DFT results

At the rev-vdW-DF2 level, Ru(C2H5)Cp(CO)2 adsorbed on Ru(0001) shows a shortest bond from adsorbate Ru to surface Ru of 2.81 Å, a shortest interfacial C–Ru bond, adsorbate C to surface Ru of 2.07 Å, a shortest interfacial O–Ru bond, adsorbate O to surface Ru of 2.13 Å, a maximum Ru-C bond length within the adsorbate of 2.36 Å, a longest intra-adsorbate C-C bond length of 1.51 Å and a maximum C-O bond length within the adsorbate of 1.26 Å.